First-principles data

H_O (one H on an O site) in amorphous In-Ga-Zn oxide with In:Ga:Zn = 3:2:1, Fermi level at the conduction-band minimum, relative to ½O₂ and ½H₂ by HSE06 (relaxed in HSE06) (remark: a learned potential made the glass; not checked against measurements; some of its traps are shallow in r2SCAN, and may ionise in a larger cell) => σ of the defect formation energy E^f over all sampled sites for q = -1 0.42 eV
missing oxygen atom in amorphous In-Ga-Zn oxide with In, Ga and Zn in the atomic ratio 1:1:2, EF at the CBM, referenced to ½O₂ by HISS (remark: a learned potential made the glass; not checked against measurements) => σ of the defect formation energy E^f over all sampled sites for q = +2 0.61 eV
interstitial H in amorphous In-Zn oxide (In:Zn = 1:3), Fermi level at the conduction band minimum, against ½H2 by r²SCAN (remark: a learned potential made the glass; not checked against measurements) => σ of the defect formation energy E^f over all sampled sites for q = +1 0.20 eV
F on O's site in amorphous In-Ga-Zn oxide (In:Ga:Zn = 3:1:2), Fermi level at the conduction band minimum, against ½F2 and ½O2 by r²SCAN (remark: a learned potential made the glass; not checked against measurements; some sites trap no further electrons; some of its traps are shallow in r2SCAN, and may ionise in a larger cell) => σ of the defect formation energy E^f over all sampled sites for q = -1 0.62 eV
F interstitial in amorphous In-Ga-Zn-O (In:Ga:Zn = 4:1:1), EF at the CBM, referenced to ½F₂ by HISS (remark: a learned potential made the glass; not checked against measurements) => σ of the defect formation energy E^f over all sampled sites for q = -1 0.27 eV
H interstitial in amorphous In-Ga-Zn-O (In:Ga:Zn = 2:3:1), EF at the CBM, referenced to ½H₂ by HISS (remark: a learned potential made the glass; not checked against measurements; some of its traps are shallow in r2SCAN, and may ionise in a larger cell) => σ of the defect formation energy E^f over all sampled sites for q = -1 0.51 eV
missing oxygen atom in an amorphous InGaZnO₄ network quenched at 3 K/ps, EF at the CBM, referenced to ½O₂ by HSE06 (remark: a learned potential made the glass; not checked against measurements) => σ of the defect formation energy E^f over all sampled sites for q = +2 0.80 eV
chlorine interstitial in a-In₂O₃, EF at the CBM, referenced to ½Cl₂ by r²SCAN (remark: a learned potential made the glass; not checked against measurements) => σ of the defect formation energy E^f over all sampled sites for q = -1 0.44 eV
an O vacancy holding one H in amorphous Ga-Zn oxide (Ga:Zn = 1:2), Fermi level at the conduction band minimum, against ½O2 and ½H2 by HSE06 (remark: a learned potential made the glass; not checked against measurements; some of its traps are shallow in r2SCAN, and may ionise in a larger cell) => σ of the defect formation energy E^f over all sampled sites for q = -1 0.45 eV
O vacancy holding two H in amorphous In-Ga oxide (In:Ga = 3:1), Fermi level at the conduction-band minimum, relative to ½O₂ and ½H₂ by DD-PBE0 (remark: a learned potential made the glass; not checked against measurements) => σ of the defect formation energy E^f over all sampled sites for q = +2 0.51 eV, σ of the defect formation energy E^f over all sampled sites for q = 0 0.28 eV
O-vacancy defect in an a-Ga-Zn-O film composition of Ga:Zn = 2:1 (atomic), EF at the CBM, referenced to ½O₂ by HISS (remark: a learned potential made the glass; not checked against measurements) => σ of the defect formation energy E^f over all sampled sites for q = +2 0.75 eV, σ of the defect formation energy E^f over all sampled sites for q = 0 0.39 eV
a-InGaZnO (In:Ga:Zn = 4:2:3) with one O atom replaced by F, Fermi level at the conduction-band minimum, relative to ½F₂ and ½O₂ by DD-PBE0 (remark: a learned potential made the glass; not checked against measurements; some of its traps are shallow in r2SCAN, and may ionise in a larger cell) => σ of the defect formation energy E^f over all sampled sites for q = -1 0.48 eV
H_O (one H on an O site) in amorphous In-Ga-Zn oxide with In:Ga:Zn = 5:1:6, Fermi level at the conduction-band minimum, relative to ½O₂ and ½H₂ by HSE06 (remark: a learned potential made the glass; not checked against measurements) => σ of the defect formation energy E^f over all sampled sites for q = +1 0.29 eV
O vacancy with two H inside, in amorphous InGaZnO (cation ratio In:Ga:Zn = 3:1:1), Fermi level at the conduction-band minimum, relative to ½O₂ and ½H₂ by r²SCAN (remark: a learned potential made the glass; not checked against measurements) => σ of the defect formation energy E^f over all sampled sites for q = +2 0.60 eV, σ of the defect formation energy E^f over all sampled sites for q = 0 0.60 eV
H interstitial in amorphous In-Ga-Zn-O (In:Ga:Zn = 1:1:4), EF at the CBM, referenced to ½H₂ by r²SCAN (remark: a learned potential made the glass; not checked against measurements) => σ of the defect formation energy E^f over all sampled sites for q = +1 0.20 eV, standard deviation of E_form across sites for q = -1 (only the hydride included at q = -1) 0.29 eV
missing oxygen atom in amorphous In-Ga-Zn oxide with In, Ga and Zn in the atomic ratio 5:1:3, EF at the CBM, referenced to ½O₂ by HISS (remark: a learned potential made the glass; not checked against measurements) => σ of the defect formation energy E^f over all sampled sites for q = +2 0.59 eV